* orthorhombic (Pca2_1) ZrO2(001) ferroelectric capacitor with Ti-terminated TiN(111) electrodes at zero bias, 8 cation planes thick, rock-salt TiN strained to fit the film, abrupt single-domain model, polarization counted from cubic fluorite, with 1/2 O added and 1/2 H added for each outermost cation at its top interface, polarized toward the top interface: LDA on r2SCAN+rVV10 geometries (remark: the same calculation in HSE06 missed its lab check) electron injection barrier at the electrode from which the polarization points away 0.70 eV, E_C − E_F at the interface that the polarisation points towards 0.58 eV, Φ_p (P pointing away from the interface) 3.15 eV, Schottky barrier for holes Φ_Bp (P toward the contact) 3.27 eV
* wurtzite Al0.67Sc0.33N(0001) film sandwiched between two Mo(110) electrodes under short-circuit boundary conditions, 8 cation planes thick, ordered alloy with zigzag chains of the rarer cation, bcc Mo strained to fit the film, abrupt single-domain model, with 1/3 N removed and 1/3 O added for each outermost cation at its top interface, polarized away from the top interface: PBEsol on r2SCAN+rVV10 geometries (remark: the same calculation in HSE06 missed its lab check) electron injection barrier at the electrode from which the polarization points away 0.83 eV, E_C − E_F at the interface that the polarisation points towards 1.17 eV, Φ_p (P pointing away from the interface) 2.05 eV, Schottky barrier for holes Φ_Bp (P toward the contact) 1.71 eV
* wurtzite-type Al0.67Sc0.33N(0001) capacitor with Ti-terminated TiN(111) electrodes at zero bias, 8 cation planes thick, ordered alloy with zigzag chains of the rarer cation, rock-salt TiN strained to fit the film, single domain, with Y in place of all the outermost cations at its top interface, polarized toward the top interface: r2SCAN+rVV10 (remark: the same calculation in HSE06 missed its lab check; the electrode is strained by up to 5.6%; an interface reacted) electron injection barrier at the electrode from which the polarization points away 0.75 eV, E_C − E_F at the interface that the polarisation points towards 1.05 eV, Φ_p (P pointing away from the interface) 2.62 eV, Schottky barrier for holes Φ_Bp (P toward the contact) 2.31 eV
* a shorted capacitor of polar (Pca21) Hf0.5Zr0.5O2 (001) between Mo(110) electrodes, 8 cation planes thick, ordered alloy, bcc Mo strained to fit the film, abrupt single-domain model, polarization counted from cubic fluorite, with Nb in place of the metal of the electrode's first plane at its top interface, polarized toward the top interface: LDA on r2SCAN+rVV10 geometries (remark: the same calculation in HSE06 missed its lab check) electron injection barrier at the electrode from which the polarization points away 1.26 eV, E_C − E_F at the interface that the polarisation points towards 0.95 eV, Φ_p (P pointing away from the interface) 2.73 eV, Schottky barrier for holes Φ_Bp (P toward the contact) 3.05 eV
* tetragonal (P4mm) BaTiO3(001) sandwiched between short-circuited Pt(001) electrodes, 17 cation planes, BaO termination, platinum (fcc) strained to fit the film, abrupt single-domain model, lead replacing every outermost cation at the top interface, polarization pointing to the top: HSE06 band edges on the r2SCAN+rVV10 line-up (remark: this method missed its lab check) electron injection barrier at the electrode from which the polarization points away 1.04 eV, E_C − E_F at the interface that the polarisation points towards 0.99 eV, Φ_p (P pointing away from the interface) 2.30 eV, Schottky barrier for holes Φ_Bp (P toward the contact) 2.35 eV